Simulation summary

Within MS-B86bl, tetragonal CoGa5U (P4/mmm, tetragonal) (+2% [001] uniaxial strain) is found to have a density of electronic states g(E) within roughly 0.2 eV on either side of the Fermi level of 0.697 states/eV per atom. Within DFT-PBEsol, MnBeSe2 (I-42d) (remark: not the ground state) is found to have a volume per atom of 20.4 Å³/atom. Within DFT-r2SCAN, tetragonal Au2BiIn (P4/mmm, tetragonal) (-2.25% [100] uniaxial strain) is found to have a volume per atom of 24.4 Å³/atom. hexagonal InYZn (P-6m2, hexagonal) was studied in vdW-DF3-opt1 (remark: doubtful: it includes the strain energy of another functional's geometry), where its formation energy from the elements equals -0.49 eV/atom. Within DFT-r2SCAN, orthorhombic CdCu2S4Si (Ama2, orthorhombic) is found to have a density of electronic states g(E) within roughly 0.4 eV on either side of the Fermi level of 0.213 states/eV per atom and an energy relative to the I-42m ordering of 160.2 meV/atom. hexagonal C2NbV (P-6m2, hexagonal) (pressure: 5 GPa) was studied in mBEEF, where its computed band-gap energy equals 0.00 eV. Within DFT-HSE06, orthorhombic AuHgSc (Cmcm, orthorhombic) is found to have a formation energy from the elements of -0.61 eV/atom. Within DFT-HSE06, orthorhombic BaClNPb (Pmm2, orthorhombic) (pressure: 1.5 GPa) is found to have a computed band-gap energy of 0.00 eV.